rhodium thermal ALD on the Rh(111) surface by alternating Rh(CH₂CHCH₂)₃ and H₂O₂ pulses (doses: 10 Pa for 2 s then 100 Pa for 10 s, with 5 s purges) was studied in a mean-field microkinetic model on rev-vdW-DF2 (worse than guessing on published processes) (remark: this model missed its lab check; depends on steps whose barriers are unknown; the model has no sink for the precursor's carbon, so any that stays limits growth; no sign that the precursor is stable; rests on which adsorbates are assumed to crowd each other; the precursor may go on decomposing, so the real window may end far lower; the film may be impure), where its highest temperature of the ALD window (scanned from 50 to 400 °C) equals 400 °C.